Simulation summary

formula & space group & functional & result \\
\hline
ZnPt(NH3)4(C2O4)2·4H2O & Immm, #71 & r2SCAN+rVV10 & Zn NQCC (absolute value) 9.62 MHz; highest pure quadrupole resonance frequency of zinc 2.87 MHz; principal EFG component Vzz at the C site 3.72 ×10²¹ V/m²; ηQ(C) 0.32 \\
ThH2Po & Pmmn & DFT (r2SCAN) & H NQCC (absolute value) 0.034 MHz; highest pure quadrupole resonance frequency of hydrogen 0.025 MHz; principal EFG component Vzz at the Po site 20.6 ×10²¹ V/m²; ηQ(Po) 0.11 \\
Nb-Mn compound NbMn2 & Fd-3m, #227 & DFT (r2SCAN) & Mn NQCC (absolute value) 1.61 MHz; highest pure quadrupole resonance frequency of manganese 0.445 MHz \\
As1 O12 Sc6 & R-3, #148 & DFT (r2SCAN) & As NQCC (absolute value) 12.0 MHz; highest pure quadrupole resonance frequency of arsenic 6.00 MHz \\
Ca3Al2Ge2 & Immm & DFT (r2SCAN) & Ge NQCC (absolute value) 5.43 MHz; highest pure quadrupole resonance frequency of germanium 0.902 MHz \\
Sr-Mg-In compound SrMg2In6 & Immm, #71 & DFT (r2SCAN) & Mg NQCC (absolute value) 3.07 MHz; highest pure quadrupole resonance frequency of magnesium 0.921 MHz \\
O6 S2 Ti1 & P21/c, #14 & r2SCAN+U & S NQCC (absolute value) 36.5 MHz; highest pure quadrupole resonance frequency of sulfur 18.2 MHz \\
cesium beryllium scandium selenide CsBeScSe3 & Cmcm, #63 & r2SCAN+rVV10 & Be NQCC (absolute value) 0.340 MHz; highest pure quadrupole resonance frequency of beryllium 0.178 MHz; principal EFG component Vzz at the Sc site 1.63 ×10²¹ V/m²; ηQ(Sc) 0.24; Sc NQCC (absolute value) 8.68 MHz; highest pure quadrupole resonance frequency of scandium 1.85 MHz \\
Rb-Na-Bi compound Rb5NaBi2 & P63/mmc, #194 & r2SCAN+rVV10 & Bi NQCC (absolute value) 95.3 MHz; highest pure quadrupole resonance frequency of bismuth 15.9 MHz \\
Sc-Zn-Sn compound Sc2Zn2Sn & P4/mbm, #127 & DFT (r2SCAN) & Zn NQCC (absolute value) 17.9 MHz; highest pure quadrupole resonance frequency of zinc 4.80 MHz; principal EFG component Vzz at the Sn site -4.36 ×10²¹ V/m²; ηQ(Sn) 0.00 \\
manganese indium fluoride MnInF5 & Immm, #71 & r2SCAN+U & In NQCC (absolute value) 35.1 MHz; highest pure quadrupole resonance frequency of indium 5.54 MHz \\
cesium barium chromium chloride CsBaCrCl6 & P312, #149 & r2SCAN+U+rVV10 & Ba NQCC (absolute value) 61.2 MHz; highest pure quadrupole resonance frequency of barium 30.6 MHz; principal EFG component Vzz at the Cr site -0.22 ×10²¹ V/m²; ηQ(Cr) 0.00; Cr NQCC (absolute value) 0.792 MHz; highest pure quadrupole resonance frequency of chromium 0.396 MHz \\